Calculated properties

a-AlON (44.3 at.% Al, 34 at.% O and 21.7 at.% N) was studied in r2SCAN+rVV10 (remark: a learned potential made the glass; this method failed its lab check; its conductivities tend to be low), where its Allen-Feldman thermal conductivity at 300 K equals 1.53 W/(m K) and its thermal diffusivity at 300 K equals 0.649 mm²/s.
amorphous B50Si36Al8Ca6 oxide was studied in r2SCAN+rVV10 (remark: a learned potential made the glass), where its harmonic heat capacity (500 K) equals 1.07 J/(g K) and its harmonic heat capacity (600 K) equals 1.15 J/(g K).
a-Se-Sb (17 at.% Sb, balance Se) was studied in r2SCAN+rVV10 (remark: a learned potential made the glass), where its density equals 4.71 g/cm³.
a-Se-Sb-Ge (20 at.% Sb and 16 at.% Ge, balance Se) was studied in r2SCAN+rVV10 (remark: a learned potential made the glass), where its electronic dielectric constant equals 7.76 and its static dielectric constant equals 17.5.